Simulation summary

Formula, Symmetry, Case, Theory, Remark, Result
zirconium nitride (ZrN), "P6₃/mmc, hexagonal", -1% uniaxial strain along [0001], AM05, -, electronic density of states near the Fermi level (within about 0.2 eV) 0.249 states/eV per atom
TaVW₂, "Pmmm, orthorhombic", on the lattice of TaTiW2, PBEsol, -, electronic density of states near the Fermi level (within about 0.2 eV) 0.921 states/eV per atom; mean Fermi speed 4.938 10⁵ m/s
HfNbO₄, "R3̄m, rhombohedral", on the lattice of HfTiO4, PBE, -, electronic density of states near the Fermi level (within about 0.2 eV) 0.985 states/eV per atom
ZrTiWSi₆, "P2, monoclinic", -0.75% biaxial strain in the (001) plane, rev-vdW-DF2, -, electronic density of states near the Fermi level (within about 0.2 eV) 0.248 states/eV per atom
ZrRuSi, P-62m, at 12 GPa, LDA, doubtful, electronic density of states near the Fermi level (within about 0.2 eV) 0.429 states/eV per atom
Ga₃AlN₂AsP, "Cm, monoclinic", "+1.5% biaxial strain in the (010) plane, other dimensions held", LDA, -, electronic density of states near the Fermi level (within about 0.2 eV) 0.098 states/eV per atom; elastic strain energy 5.497 meV per atom; ⟨σ∥⟩ (tension positive) 3.798 GPa
hcp cadmium, "P6₃/mmc, hexagonal", -, PBE, -, electronic density of states near the Fermi level (within about 0.2 eV) 0.271 states/eV per atom; mean Fermi speed 12.55 10⁵ m/s
HfTiSiGe, "Pmmm, orthorhombic", -, PBE, -, electronic density of states near the Fermi level (within about 0.2 eV) 0.519 states/eV per atom
Tl₂Ga₂SeTe₃, "Pmm2, orthorhombic", at 4.5 GPa, PBEsol, -, electronic density of states near the Fermi level (within about 0.2 eV) 0.420 states/eV per atom
ordered NiAs₀.₅Sb₀.₅, "P6̄m2, hexagonal", at 8 GPa, r2SCAN+SOC, -, electronic density of states near the Fermi level (within about 0.2 eV) 0.393 states/eV per atom; mean Fermi speed 6.644 10⁵ m/s
Ag2Hf2O5, P4/mmm, -, LDA, doubtful, electronic density of states near the Fermi level (within about 0.2 eV) 0.098 states/eV per atom
Si5C4Ge, Imm2, -, TPSS, -, electronic density of states near the Fermi level (within about 0.2 eV) 0.079 states/eV per atom